DFT results

organosilicate glass (SiCOH) with one methyl group to three Si (modelled as Si30C10O55H30), reaction Si-CH3 + H2O → Si-OH + CH4 of one molecule with one Si-CH3 bond, at the bond with the lowest transition state found by rev-vdW-DF2 on r2SCAN+rVV10 geometries (remark: barely checked against measurements; the glass is a bond-switching model; probably about 0.2 eV too low, to judge by coupled cluster on molecules) → activation barrier (from the molecule's lowest state beside the bond) 1.66 eV
Ga-Zn-O in the amorphous phase (Ga:Zn at. ratio 1:1), O atom (bonded to 1 Ga and 2 Zn; 2.53 Å from the defect) at interstitial H (charge -1; as H on metal; nearest metals Ga at 1.6 Å, Zn at 2.4 Å, Ga at 3.0 Å, Ga at 3.2 Å and Zn at 3.3 Å) by r2SCAN (remark: such values missed their lab check; a learned potential made the glass; usually not the lowest form at this charge) → quadrupole coupling C_Q of ¹⁷O 5.50 MHz, field-gradient asymmetry η 0.70
single N-for-O substitution in an amorphous oxide with cation composition In:Ga:Zn = 1:4:1, fourfold oxygen site, bonds before substitution 1.85, 1.90 and 2.13 Å to Ga and 2.20 Å to Zn, ε_F at the CBM, ½N2 and ½O2 as references by HISS (remark: a learned potential made the glass; not checked against measurements, and a related check on crystals missed; one site in one model) → formation energy (charge -1) 3.31 eV
reaction Ru(Me-amd)2(CO)2(g) + 4 Zn(C2H5)2(g) → Ru(s) + 4 Zn(g) + 10 C2H4(g) + 4 HCN(g) + 2 CO(g) + 7 H2(g), Me-amd: N,N'-dimethylacetamidinate by RPBE//rev-vdW-DF2 (remark: this method missed its lab check, putting depositions too far uphill) → electronic reaction energy 15.08 eV, reaction free energy with each gas at 1 bar (200 °C) -1.28 eV, reaction free energy with each gas at 1 bar (300 °C) -4.19 eV, reaction free energy with each gas at 1 bar (400 °C) -7.10 eV
a-Al2O3/a-In3GaZn2O8 interface with a nearby oxygen vacancy, 2.4 Å into the amorphous In3GaZn2O8 from interface 2, total charge 0, reaction: the O vacancy + H2 → 2 H on its cations by RPBE + transition-state theory with a kT/h prefactor (remark: one path at one site in one model; not checked against measurements) → log10 of the zero-point-corrected forward rate per second (at 125 °C) -2.4, log10 of the zero-point-corrected forward rate per second (at 400 °C) 4.1, log10 of the zero-point-corrected reverse rate per second (at 125 °C) 8.3, log10 of the zero-point-corrected reverse rate per second (at 400 °C) 10.4
β-Si3N4(0001) with 6.0 × 10¹⁴ cm⁻² OH and 6.0 × 10¹⁴ cm⁻² NH, inhibitor layer of (dimethylamino)trimethylsilane (bound by SiMe3(NMe2) + H* → SiC3H9* + C2H7N), 1.50 nm² supercell, coverage of 0.7 molecules/nm² by r2SCAN+rVV10 (remark: the slab has a lower form) → mean length of the Si-O bonds to the surface 1.67 Å, mean Bader charge of a molecule's largest adsorbed fragment 0.88 e, change in the cell's dipole moment from the uninhibited surface (positive if its positive end points outward) 0.37 e Å
amorphous InGaZnO4, O atom (bonded to 1 In, 1 Ga and 1 Zn; to 1 In, 1 Ga and 2 Zn without the defect; 3.52 Å from the defect) at an O vacancy holding one H (charge -1; as H on metal; the missing O was bonded to 2 Ga and 1 Zn; nearest metals Ga at 1.6 Å, Zn at 1.6 Å, Ga at 1.9 Å, Zn at 3.6 Å and Ga at 3.8 Å) by HSE06 on r2SCAN geometries (remark: such values missed their lab check; a learned potential made the glass; metals trap two of the electrons, and in HSE06 such forms are almost never as stable as charge +1; includes a lasting rearrangement of the glass) → quadrupole coupling C_Q of ¹⁷O 4.08 MHz
SnP in I4mm by PBEsol + Boltzmann transport (remark: the same calculation in r2SCAN missed its lab check) → phonon-limited resistivity at 373 K (along a) 7.16 μΩ cm, phonon-limited resistivity at 373 K (along c) 36.2 μΩ cm, phonon-limited resistivity at 373 K (averaged over directions) 9.78 μΩ cm
fluorinated wurtzite ZnO(10-10) with 11.9 F/nm², reaction Zn(hfac)2* → Zn vacancy + Zn(hfac)2(g) at a top Zn atom (originally bonded to 4 F and 1 O), 1.34 nm² surface cell by ωB97M-V//r2SCAN+rVV10 (remark: not checked against measurements; a structure isn't fully relaxed; the surface is metastable, as it has a lower form) → desorption energy of the etch product 2.37 eV
wurtzite GaN with Sb on 4.17% of the cation sites, stress-free, one quasi-random Ga46Sb2N48 cell by LDA (remark: not checked against measurements) → static permittivity perpendicular to c (at fixed strain) 11.87, static permittivity along c (at fixed strain) 13.35
polar orthorhombic (Pca21) HfO2 with Al on 12.5% of the cation sites and compensating vacancies on 3.12% of the O sites, (001) film at -2% biaxial strain, one quasi-random Hf28Al4O62 cell, single domain, axis 1 the long one and 3 along the polarization as counted from fluorite by r2SCAN+rVV10 (remark: not checked against measurements; a more distorted form of the stress-free polar phase is lower) → piezoelectric constant e33 -1.70 C/m², piezoelectric constant e31 -1.42 C/m², piezoelectric constant e32 -1.67 C/m², piezoelectric constant e15 -0.15 C/m², piezoelectric constant e24 0.47 C/m²
zinc-blende AlN co-doped with 8.33% Mg on the cation sublattice and 8.33% O on the anion sublattice, fully relaxed Al44Mg4N44O4 supercell, one special quasi-random structure by HSE06 on r2SCAN+rVV10 geometries (remark: this method missed its lab check) → computed band gap (counting any defect levels) 4.36 eV